DFT results

Formula  Space group  System  Method  E_f [eV]
GeSi₂  Cm  point defect Ge(Si)× (site 2 of 8), supercell size: 24 atoms, chemical potential limit: Si-rich  PBEsol  -0.03
TiHfSi₄  F222  point defect Ti(Si)× (10-fold site), 36-atom cell, chemical potentials of the pure elements  PET-OMAD-S (machine-learned potential)  0.66
ZnMg₅O₆  P-6m2  point defect V(O)× (site 2 of 4), 36-atom cell, chemical potentials of the pure elements  r2SCAN  7.02
InAlSb2  P-4m2  neutral Al vacancy, 32-atom cell, from the pure elements  PET-OMat-S (machine-learned potential)  2.13
Pt₂Y₂SiTe  R3m  point defect Pt(Te)×, 24-atom cell, chemical potentials of the pure elements  PET-OMAD-S (machine-learned potential)  1.98
NbPS  Immm  point defect Liᵢ×, 30-atom cell, chemical potentials of the pure elements  PET-MAD-S 1.6 (machine-learned potential)  -0.06
SiGe₃S₈  C2  point defect V(S)× (site 3 of 4), 24-atom cell, chemical potentials of the pure elements  PET-OMat-S (machine-learned potential)  1.64
SnGeSi  P3m1  point defect Si(Sn)× (next to 1 Ge and 3 Si), 36-atom cell, chemical potentials of the pure elements  MACE-MPA-0 (machine-learned potential)  -0.22